We ran r2SCAN on L11 PtCu and found that its density of states within about 0.2 eV of the Fermi energy is 0.394 states/eV per atom and its mean Fermi speed is 7.916 10⁵ m/s.